Simulation summary

Sc₄PtCu₂Ga [R-3m] / rev-vdW-DF2 / N(E) within ~0.2 eV of E_F 0.767 states/eV per atom
Nb3C2 [R-3c], neutral Nb vacancy, 40-atom cell, C-rich / PBEsol / formation enthalpy 3.90 eV
Mg₂ScZn [F-43m], neutral magnesium vacancy defect (next to 4 Mg and 4 Sc), 32 atoms per supercell / LDA / N(E) within ~0.4 eV of E_F 0.506 states/eV per atom
VCo2Pt [P4/mmm], neutral V vacancy, 32-atom cell, from the pure elements / PET-OMat-S (machine-learned potential) / formation enthalpy 2.21 eV
TaW₅Mo₃ [P-1], neutral tungsten-on-molybdenum antisite (site 4 of 4), pure-element reservoirs, 36-atom supercell / r2SCAN / formation enthalpy 0.04 eV
Cd₃Mg₂ZnSe₅Te [Cm] / HSE06 / crystal density 4.790 g/cc / mean NN distance 2.577 angstrom / unit cell dimension a 14.23 angstrom / unit-cell edge length b 4.298 angstrom / c 12.19 angstrom / conventional unit-cell parameter β 115.1 degrees
Ge₄C, slab cut parallel to the (11-20) plane, parent-cubic {110} orientation, with a thickness of about 7 Å / r2SCAN / work function φ 4.75 eV
VCu₅Al₂ [Pmmm], neutral vanadium vacancy defect, 32 atoms per supercell / HSE06 / N(E) within ~0.4 eV of E_F 0.221 states/eV per atom / spin polarisation in the vicinity of the Fermi level -4.45 % / net spin magnetisation per cell 2.611 Bohr magnetons / maximum atom-resolved spin moment 2.442 Bohr magnetons
Y₂VO₅ [C2/c] / SCAN+rVV10 / maximum atom-resolved spin moment 0.909 Bohr magnetons
LaNi₂Ga [P6₃/mmc], (10-10)-oriented surface, film 14.4 angstroms in thickness / HSE06 / N(E) within ~0.2 eV of E_F 0.515 states/eV per atom
Nb₄Co₃Ni₃Al₂ [Pm] / BEEF-vdW / N(E) within ~0.4 eV of E_F 1.251 states/eV per atom
Ta₃Ru₄Al [P4/mmm], (110)-oriented surface, film 10.8 angstroms in thickness / HSE06 / N(E) within ~0.2 eV of E_F 0.338 states/eV per atom
Sc2MnS4 [C2/m], N substituting for S (4-fold site), 1 in 16 / PBEsol / ΔE_sub 1.58 eV
ilmenite-type ZnGeO3 [R-3] / vdW-DF2 / calculated largest energy gap near the Fermi level 2.530 eV / calculated energy of the lowest unoccupied state relative to the highest occupied state 2.530 eV
MnAlSi [I4mm], (110)-oriented surface, film 6.4 angstroms in thickness / optPBE-vdW / maximum atom-resolved spin moment 1.915 Bohr magnetons
PdNi5Te6Se2 [R3m] / PBEsol / average volume per atom 20.5 Å³/atom
SrMg₂Rh [R3m] / LDA / calculated electronic band gap 0.00 eV
NiTeO4 [P21/c] / PBEsol+DMFT / largest local d moment surviving at long times in the paramagnet 1.858 Bohr magnetons / max. d-shell μ_inst 1.900 Bohr magnetons
CaSc₂Pt₃ [P4/mmm], yttrium at the calcium position, 1/4 substitution / HSE06 / ΔE_sub -0.66 eV
Cu₂In [Cmcm], (001)-oriented surface, film 4.3 angstroms in thickness / HSE06 / calculated electronic band gap 0.00 eV
potassium hydrogen sulfide [Pmc2₁], (110)-oriented surface, film 4.1 angstroms in thickness / rSCAN / E_vac − E_CBM 1.01 eV
MnAg₃Se₄ [I-42m], (100)-oriented surface, film 14.6 angstroms in thickness / PBEsol / work function φ 5.33 eV
CaCu₂O₃ [Pmmn], nitrogen at the oxygen position (4-fold site), 1/24 substitution / r2SCAN / N(E) within ~0.4 eV of E_F 0.275 states/eV per atom
HfZr₂C₃, slab cut parallel to the (10-10) plane, parent-cubic {211} orientation, with a thickness of about 11 Å / PBEsol / N(E) within ~0.2 eV of E_F 0.444 states/eV per atom
ZrRhAu [I4mm], (100)-oriented surface, film 8.5 angstroms in thickness / PBEsol / N(E) within ~0.2 eV of E_F 0.658 states/eV per atom
NbSe2 [P63/mmc], Bi substituting for Nb (site 2 of 2), 1 in 12 / HSE06+D3(BJ) (remark: doubtful: it includes the strain energy of another functional's geometry) / ΔE_sub 4.04 eV
CaNbB₄, slab cut parallel to the (11-20) plane, t ≈ 8 Å, outermost Ca atoms replaced with Mg / HSE06 / calculated electronic band gap 0.00 eV
WMnRu₂ [Fm-3m], niobium at the tungsten position, 1/8 substitution / PBEsol / ΔE_sub -0.81 eV
YSc₂N [R-3m], (11-20)-oriented surface, film 8.1 angstroms in thickness / HSE06 / work function φ 3.12 eV
MgZn₂N₂ [P-3m1] / PET-OMat-S (machine-learned potential) / heat of formation -0.22 eV atom⁻¹
Sr4AuN2I [R-3m], neutral Sr vacancy (site 2 of 2), 32-atom cell / LDA / net spin magnetisation per cell 2 Bohr magnetons / maximum atom-resolved spin moment 0.603 Bohr magnetons
Ge3Si7C2 [Cm], S substituting for C (next to 2 Ge and 2 Si), 1 in 6 / TM / N(E) within ~0.4 eV of E_F 0.125 states/eV per atom